First-principles data

| crystal | space group | case | theory | remark | W 4f XPS chemical shift relative to the defect-free host [eV] |
|---|---|---|---|---|---|
| 2H-WSe2 | P63/mmc | Cl on Se's site next to a vacancy of Se, 2H polytype, at the measured lattice, charge -1, atom: W with 1 Cl at 2.45 Å, 4 Se at 2.49 to 2.60 Å and 1 W at 2.78 Å, 2.4 Å from the defect | HSE06 ΔSCF on r²SCAN geometries | such values missed their lab check, which had only other elements | -0.62 |